PBE+D3(BJ) gives ordered MoSe1.5Te0.5 (P3m1, no. 156) (P3m1 order with 15% unlike pairs) a total energy minus that of the P3m1 configuration in which 6% of pairs are unlike of -0.149 meV/atom.